At the r2SCAN level, hexagonal EuNi2Ga (No. 194) shows a shear sound speed (polycrystalline) of 2.092 km/s and a Debye characteristic temperature from elastic data of 264.6 K.
According to PBEsol, monoclinic Ca2Ti2SnO8 (No. 12) has a shear sound speed (polycrystalline) of 3.202 km/s and a Debye characteristic temperature from elastic data of 458.4 K.
According to r2SCAN, RuCo5 (P-62m) has a shear sound speed (polycrystalline) of 2.705 km/s and a Debye characteristic temperature from elastic data of 402.9 K.
According to MACE-MPA-0 (machine-learned potential), trigonal TaTi2O6 (No. 163) has a shear sound speed (polycrystalline) of 3.810 km/s and a Debye characteristic temperature from elastic data of 568.9 K.
At the r2SCAN level, Al5MoRh4 (P4/mmm) shows a shear sound speed (polycrystalline) of 3.589 km/s and a Debye characteristic temperature from elastic data of 499.5 K.
According to r2SCAN, tetragonal Mn2Ru4SiGe (No. 123) (at the lattice parameters of Mn2Co4SiGe) has a shear sound speed (polycrystalline) of 4.325 km/s and a Debye characteristic temperature from elastic data of 644.0 K.
At the PBEsol level, tetragonal Cr2NiPt5 (No. 139) shows a shear sound speed (polycrystalline) of 2.676 km/s and a Debye characteristic temperature from elastic data of 370.1 K.
According to SevenNet-0 (machine-learned potential), orthorhombic BeCu2GeS4 (No. 40) has a shear sound speed (polycrystalline) of 2.613 km/s and a Debye characteristic temperature from elastic data of 335.1 K.
At the r2SCAN level, tetragonal Co3Pd2 (No. 123) (at the lattice parameters of Co3Ni2) shows a shear sound speed (polycrystalline) of 3.514 km/s and a Debye characteristic temperature from elastic data of 533.4 K.
At the PBEsol level, Sc2ZnAl (P4/mmm) shows a shear sound speed (polycrystalline) of 3.435 km/s and a Debye characteristic temperature from elastic data of 430.4 K.
At the PBEsol level, tetragonal CrCo4Ga3 (No. 123) shows a shear sound speed (polycrystalline) of 2.891 km/s and a Debye characteristic temperature from elastic data of 429.5 K.
According to MACE-MPA-0 (machine-learned potential), trigonal BaIrRhO6 (No. 162) has a shear sound speed (polycrystalline) of 2.061 km/s and a Debye characteristic temperature from elastic data of 275.2 K.
According to PBEsol, orthorhombic CaLaGeSn (No. 38) has a shear sound speed (polycrystalline) of 2.433 km/s and a Debye characteristic temperature from elastic data of 266.1 K.
According to r2SCAN, rhombohedral Al2PAs (No. 166) has a shear sound speed (polycrystalline) of 3.874 km/s and a Debye characteristic temperature from elastic data of 454.2 K.
According to SevenNet-l3i5 (machine-learned potential), monoclinic BaFeCoP2 (No. 5) has a shear sound speed (polycrystalline) of 2.771 km/s and a Debye characteristic temperature from elastic data of 350.6 K.
At the PBEsol level, cubic Rb2LiAlH6 (No. 225) shows a shear sound speed (polycrystalline) of 2.791 km/s and a Debye characteristic temperature from elastic data of 394.1 K.
At the SevenNet-l3i5 (machine-learned potential) level, cubic Lu2NO (No. 227) shows a shear sound speed (polycrystalline) of 2.798 km/s and a Debye characteristic temperature from elastic data of 395.1 K.
According to PBEsol, orthorhombic VFeNi4 (No. 65) (at the lattice parameters of VFePd4) (remark: doubtful) has a shear sound speed (polycrystalline) of 2.431 km/s and a Debye characteristic temperature from elastic data of 330.2 K.
According to r2SCAN, tetragonal CaLaFe4Ge4 (No. 123) has a shear sound speed (polycrystalline) of 2.683 km/s and a Debye characteristic temperature from elastic data of 341.0 K.
According to PBEsol, triclinic CsTlIn2ICl3 (No. 1) (P1 configuration, 45% heteroatomic pairs) has a shear sound speed (polycrystalline) of 1.017 km/s and a Debye characteristic temperature from elastic data of 104.0 K.
At the r2SCAN level, orthorhombic MgCdSe2 (No. 38) (at the lattice parameters of MgCdTe2) shows a shear sound speed (polycrystalline) of 1.738 km/s and a Debye characteristic temperature from elastic data of 174.1 K.
At the PBEsol level, tetragonal CrRh6Pt (No. 123) shows a shear sound speed (polycrystalline) of 3.505 km/s and a Debye characteristic temperature from elastic data of 487.6 K.
According to MACE-MPA-0 (machine-learned potential), InGaBi2 (Ama2) has a shear sound speed (polycrystalline) of 1.321 km/s and a Debye characteristic temperature from elastic data of 134.1 K.
At the PBEsol level, tetragonal V2MnPd9 (No. 123) (at the lattice parameters of Nb2MnPd9) shows a shear sound speed (polycrystalline) of 2.724 km/s and a Debye characteristic temperature from elastic data of 368.3 K.